{"formula": "Nb3SnO8", "sg": "P2", "xc": "r²SCAN", "average DOS within approximately ±0.4 eV of the Fermi level [states/eV per atom]": 0.395}
{"formula": "Ga4Al4P5As3", "sg": "Pmm2", "xc": "GFN1-xTB (tight binding)", "bulk modulus B [GPa]": 58}